ωB97X-D3(BJ) run on gaseous TeH(NiPr2)⁺, doublet, cation of: (diisopropylamido)hydridotellurium (remark: the ion is at best metastable) finished: Te Hirshfeld charge = 0.49 e, Hirshfeld atomic charge of the terminal H on the Te centre = 0.05 e, net Hirshfeld charge on the diisopropylamido (NiPr₂) ligand = 0.46 e, Hirshfeld spin population on the Te atom = 0.41, Hirshfeld spin population of the monatomic H ligand on the central Te = 0.01, Hirshfeld spin population of the diisopropylamide ligand = 0.58